Calculated properties

a photodiode's simulation (drift-diffusion, with HSE06's gap and AMSET on r²SCAN's bands) predicts that IrY<sub>3</sub>O<sub>6</sub> in R-3 has a quantum efficiency at a wavelength of 193 nm of 100 %.